Calculated properties

* hexagonal Sn2InCo3 [P6/mmm]: r2SCAN+rVV10 Wad on Zn(0001) (r²SCAN+rVV10) 2.56 J m-2, ratio of work of adhesion to work of cohesion for the interface with Zn(0001) (DFT, r2SCAN+rVV10) 2.147
* rhombohedral Hf4N3 [R3m]: r2SCAN+rVV10 Wad on Zn(0001) (r²SCAN+rVV10) 3.41 J m-2
* ZrCuGe2 [P4/nmm], partner: Zn(0001), face: (1 1 0): r2SCAN+rVV10 Wad on Zn(0001) (r²SCAN+rVV10) 1.86 J m-2, ratio of work of adhesion to work of cohesion for the interface with Zn(0001) (DFT, r2SCAN+rVV10) 1.564